Computed values

BaCdSb2 (I4/mmm, #139) was studied in r2SCAN meta-GGA, where its net spin moment equals 0.00 Bohr magnetons per atom.
Within vdW-DF-cx, Bi5Br7 (Cm, #8) is found to have a net spin moment of 0.00 Bohr magnetons per atom.